r2SCAN gives a Ga atom (bonded to 4 O; to 5 O without the defect; 3.56 Å from the defect) at an O vacancy holding one H (charge -1; as H on metal; the missing O was bonded to 2 Ga and 1 Zn; nearest metals Ga at 1.3 Å, Ga at 1.7 Å, Zn at 2.1 Å, Ga at 3.0 Å and Ga at 3.5 Å) in amorphous indium gallium zinc oxide with an atomic ratio of In:Ga:Zn = 1:4:1 (remark: not checked against measurements; a learned potential made the glass; metals trap two of the electrons, and in HSE06 such forms are almost never as stable as charge +1; without the cell's charged background, about 0.2 eV higher per unit of positive charge; with the core hole its sign may differ) an initial-state chemical shift of the Ga 1s binding energy from its mean in the defect-free film of 0.32 eV and a ΔE_B(Ga 1s, initial state) with respect to the same site in the defect-free cell of -0.20 eV.
B3LYP-D4/C-PCM gives the second intermediate in the aqueous cleavage of the Si-Si bond of SiH2-Si on an edge of a ten-atom cage cut from silicon and capped with H, as on a (100) face (a cluster model of silicon) by OH⁻ with N(CH3)4⁺ (3 further explicit waters, etchant at 1 mol/L, its parts already together, associative path; at this point: with the bond broken and a new group on the center) a Si-Si bond distance (bond to the leaving group) of 4.255 angstrom, a Si–O bond distance (new bond) of 1.667 angstrom and an angle θ between the newly formed bond and the bond to the leaving group (LG) of 41 deg.
r2SCAN with HSE06 band edges + a polaron self-interaction correction gives an Ag-on-Pb substitution (Ag_Pb) in tetragonal lead(II) titanate (under the most favourable growth conditions for the dopant, Δμ_Ag = 0 eV and Δμ_Pb = -1.59 eV relative to the elemental phases) (remark: not checked against measurements) an E_f(q = 0, E_F = E_VBM) of 1.47 eV.
r2SCAN+rVV10 predicts that a Pca2_1 HfO2 (001) slab in vacuum (6 cation layers) (c-axis polar slab, 1×2 periodicity, 2 × (OH⁻ on the positive, H⁺ on the negative face), 1 Al_Hf and 1 F_O per 52 Å² cell, dopants in the film's middle layers) (remark: not checked against measurements; sensitive to the arrangement of H; the k-mesh can miss a band edge) has an ionisation energy at the polarisation's negative face of 7.39 eV, an electron affinity (positive polarization face) of 2.39 eV and an electron affinity (negative polarization face) of 2.97 eV.
r2SCAN ΔSCF on r2SCAN+rVV10 geometries gives an N atom (bonded to 2 C and Zr, and to Mo of the surface; one of 3 alike) of intact adsorbed Zr(NEtMe)4 on adsorbate-free Mo(110) (θ = 0.65 nm⁻²) (remark: its lab check passed, but had no case like this) an E_B(N 1s) (E_F = 0, calibrated to one experimental line) of 398.55 eV.
ωB97M-V//ωB97X-D3(BJ) gives the gas-phase addition WOCl4 + HCOOH → W(HCOO)(OH)Cl4 (remark: not checked against measurements) a Δ_rH(298 K) of 38.3 kJ/mol, a free enthalpy of reaction Δ_rG at 100 °C and 1 bar of 94.3 kJ/mol, a free enthalpy of reaction Δ_rG at 200 °C and 1 bar of 109.9 kJ/mol, a free enthalpy of reaction Δ_rG at 300 °C and 1 bar of 125.3 kJ/mol and a free enthalpy of reaction Δ_rG at 400 °C and 1 bar of 140.5 kJ/mol.
PBE0-D3(BJ) on r2SCAN+rVV10 geometries predicts that the reaction Si-Si + H2S → Si-SH + H-Si of one molecule with one Si-Si bond in hydrogenated a-Si containing 10 atomic percent hydrogen (represented by H12Si108) (at one representative 2.41 Å bond, attacked Si coordinated to 4 Si, leaving Si coordinated to 4 Si at 90°, 107° and 118° to that bond) (remark: barely checked against measurements; a learned potential made the glass; probably about 0.2 eV too low, to judge by coupled cluster on molecules) has an E_act with respect to the molecule's most favorable state next to the bond of 1.29 eV.
PBEsol on rescaled r2SCAN geometries gives F trapped at a vacancy of B in TaB2 (P6/mmm) (F next to 1 B, including the vacancy's formation, F taken from F2 gas, removed B referred to the pure element) (remark: not checked against measurements; the real crystal is probably full of vacancies, unlike this ideal one) a solution energy without ZPE correction of 1.28 eV and a ΔE_sol (with r2SCAN ZPE correction) of 1.33 eV.
ωB97X-D3(BJ) gives gaseous Si(allyl)(OMe)3⁺ (doublet, cation of: (allyl)trimethoxysilane) a zero-point energy correction of 5.439 eV.
PBEsol on r2SCAN geometries gives the recoil ejection of AlBr2 from the surface of initially bare Al(111), then modified (added Br: 10.9 per nm²) (kick along the outward normal to the group AlBr2 as a whole, which has 2 Al-Br bonds to the surface and whose Al lies 2.06 Å below the highest atom, 0.83 nm² cell at 0 K) (remark: the same calculation in r2SCAN missed its lab check on differences between elements' cohesive energies) an E_removal (neutral AlBr2 to infinite separation, unrelaxed) of 3.24 eV.
RPBE at r2SCAN's lattice gives a W-on-Hf substitution neighboring the O self-interstitial (W_Hf–O_i) in HfZrO4 (hafnium zirconate) (Pc) (orthorhombic (polar), (001) planes occupied alternately by Hf and Zr, defect charge 0, O site with CN = 3, C1 local symmetry) an O–W bond length at the defect of 1.827 angstrom.
HSE06 gives N on O's site next to a vacancy of Al in theta-Al2O3 (C2/m) (charge +1, spin 1/2, on the Al site with 4 O at a mean 1.77 Å and the O site with 3 Al at a mean 1.83 Å, about C1 symmetry, nucleus: O with 4 Al at 1.87 to 2.00 Å, 2.34 Å from the atom with the most spin) a local p-channel spin population (PAW-sphere projection) of 0.019 electrons.
r2SCAN predicts that an O atom (bonded to 3 Ga; to 1 In and 2 Ga without the defect; 2.62 Å from the defect) at interstitial H (charge -1; as a hydroxyl; nearest metals Ga at 2.4 Å, Ga at 2.6 Å, In at 2.7 Å, Ga at 2.9 Å and In at 2.9 Å) in amorphous In-Ga-O with In:Ga = 1:2 (remark: such values missed their lab check; a learned potential made the glass; metals trap two of the electrons, and in HSE06 such forms are almost never as stable as charge +1; includes a lasting rearrangement of the glass) has a ¹⁷O quadrupolar coupling constant C_Q of 4.34 MHz and an EFG asymmetry parameter η of 0.81.
PBEsol at r2SCAN's lattice gives a B-on-Ge substitution neighboring a vacant Si site (B_Ge–Va_Si) in zinc-blende SiGe (F-43m) (an ordered alloy, charge 0, C3v symmetry, local vibrational mode: the 2nd highest of 3, in a phonon gap) (remark: its lab check passed, but had no case like this; may depend on the cell's size and k-points) a ν_harm of 269 cm^-1.
harmonic transition-state theory on optB88-vdW//rev-vdW-DF2 predicts that the reaction AlCpI* → Al(Cp)* + I* on Al-terminated Ni2Al3(10-11) (remark: the same calculation in rev-vdW-DF2 missed its lab check on barriers) has a log10(k_1/s⁻¹), forward step, T = 200 °C of 11.1, a log10(k_1/s⁻¹), forward step, T = 300 °C of 11.3, a log10(k_1/s⁻¹), forward step, T = 400 °C of 11.5 and a log10 k_b (s⁻¹ per site, unit coverages) at 300 °C of 8.7.
HSE06 ΔSCF on r2SCAN+rVV10 geometries gives a Si atom (in Cl3Si; bonded to 3 Cl, and to 2 O of the surface) of reacted SiCl4 (split into Cl3Si (on Hf and O) and Cl (with no bond to the surface)) on hydroxylated monoclinic HfO2(-111), with 2.3 terminal OH, 2.3 bridging OH and 2.3 H2O per nm² (coverage 0.76 per nm²) (remark: not checked against measurements; other products may be lower) a Si 2p3/2 XPS peak shift in binding energy, referenced to Si with 4 bonded Cl neighbours in SiCl4 vapour of -2.75 eV.
LC-ωPBE-D3(BJ)/SMD//B3LYP-D4 with no outer waters predicts that the aqueous conversion of [Cr(C4H5O6)(H2O)4]²⁺ (octahedral, quartet, ligand bound by 1 alcohol OH and 1 carboxyl O, protonated at alcohol O, carboxyl O and coordinated alcohol O) to [Cr(C4H5O6)(H2O)5]²⁺ (octahedral, quartet, ligand bound by 1 carboxyl O, protonated at alcohol O ×2 and carboxyl O) (balanced by liquid water; ligand, in any protonation state: L-tartrate) (remark: not checked against measurements) has a standard Gibbs energy change at 25 °C of 2.1 kJ/mol.
LAK ΔSCF on r2SCAN geometries gives amorphous indium gallium zinc oxide with an atomic ratio of In:Ga:Zn = 10:1:1 (melt-quench model no. 6, without defects) (remark: such values missed their lab check; a learned potential made the glass) a Δ(ΔBE) vs. crystalline In2O3 (mean O 1s BE minus mean In 3d BE) of -0.08 eV, an avg. O 1s − Ga 2p BE separation shift (sample minus β-Ga2O3 crystal) of -0.56 eV and a Δ(ΔBE) vs. crystalline ZnO (mean O 1s BE minus mean Zn 2p BE) of -0.47 eV.
CCSD(T)//ωB97X-D3(BJ) predicts that the gas-phase ligand exchange SiHCl2CH3 + Al(CH3)3 → SiHCl(CH3)2 + Al(CH3)2Cl (remark: not checked against measurements) has an enthalpy barrier at 298 K with respect to the free reactants on the singlet potential energy surface of 74.9 kJ/mol.
LAK with a full core hole on r2SCAN geometries predicts that an O atom (of a hydroxyl; neighbours Ga at 1.83 Å (which has 4 O), Zn at 2.00 Å (4 O); H at 1.035 Å; 1.04 Å from the defect) at interstitial H (charge +1; as a hydroxyl; nearest metals Ga at 2.3 Å, Zn at 2.3 Å, Ga at 2.4 Å, Ga at 2.6 Å and Zn at 2.8 Å) in amorphous Ga-Zn-O with Ga:Zn = 1:1 (1 eV smearing, energy calibration from the experimental ZnO peak position) (remark: not checked against measurements; a learned potential made the glass) has an oxygen K-shell absorption cross-section σ at the spectrum's only peak of 1.49 Mb.
r2SCAN+rVV10 gives polar orthorhombic (Pca21) ZrO2 with N on 3.12% of the anion sites and compensating vacancies on 1.56% of the O sites (clamped to the polar phase's (001) plane at -2% biaxial strain, in its own lowest orientation, Zr32O61N2 cell) an effective coordination number around Zr of 6.6, an average bond distance of Zr to its bonded neighbors of 2.144 angstrom, an effective coordination number around O of 3.4, an average bond distance of O to its bonded neighbors of 2.142 angstrom, an effective coordination number around N of 3.8 and an average bond distance of N to its bonded neighbors of 2.137 angstrom.
BEEF-vdW on rescaled rev-vdW-DF2 geometries predicts that stepped Rh(211) with one Rh atom at a depth of 2.2 Å replaced by Zr (remark: the same calculation in rev-vdW-DF2 missed its lab check on pure metals) has an E_sub (Zr replacing Rh, solid Zr and Rh as references) of -2.57 eV and an E_segr from a like site at 4.5 Å depth to this site (negative if exothermic) of -0.54 eV.
ωB97X-D3(BJ) predicts that the reactant complex (RC) for the ligand-exchange reaction Ta(CH3)2Cl3 + Al(CH3)3 → Ta(CH3)3Cl2 + Al(CH3)2Cl in the gas phase (2S+1 = 1) has a distance between the Ta and Cl atoms whose bond is broken in the reaction of 2.38 angstrom, a Mayer bond order of the Ta–Cl bond broken in the reaction of 0.90, a distance between the Al and C atoms whose bond is broken in the reaction of 1.97 angstrom, a Mayer bond order of the Al–C bond broken in the reaction of 1.04, a tantalum–carbon distance for the bond that the reaction forms of 4.27 angstrom and a Mayer bond order of the new Ta–C bond made by the reaction of 0.00.
PBEsol on HSE06 geometries predicts that Hf on Zr's site next to La on Zr's site in monoclinic ZrO2 (P21/c) (charge 0, spin 1/2, about C1 symmetry) (remark: a lower, rearranged state exists) has a net unpaired spin on all hafnium atoms combined of -0.01 electrons, a net unpaired spin on all lanthanum atoms combined of 0.03 electrons, a net unpaired spin on all oxygen atoms combined of 0.99 electrons and a net unpaired spin on all zirconium atoms combined of -0.01 electrons.